An O atom (bonded to 2 In and 2 Zn at 2.06 to 2.21 Å) in amorphous InGaZnO4 cooled from the melt at 270 K/ps (undefected host, quenched structure no. 6) was studied in r2SCAN with semicore states (remark: such values missed their lab check; a learned potential made the glass), where its ¹⁷O C_Q equals 4.62 MHz.